Sn2PSe2 (R-3m), -1.6% uniaxial strain along [11-20] by rev-vdW-DF2 -> V/N 24 Å^3/atom
tetragonal LaPd2Al2 (P4/nmm, #129), (001)-plane biaxial strain: +1.5% by optPBE-vdW -> strain-induced change in total energy 1.500 meV atom⁻¹, average in-plane stress (tensile positive) 1.118 GPa
rhombohedral Sc2AsSb (R-3m, #166), (10-10)-plane biaxial strain: +1.5% by GGA-PBEsol -> V/N 22 Å^3/atom
monoclinic C9H9ClO3 (P21, #4), at a pressure of 1 GPa by MS0 -> directionally averaged hole effective mass (harmonic mean) 2.271 m_e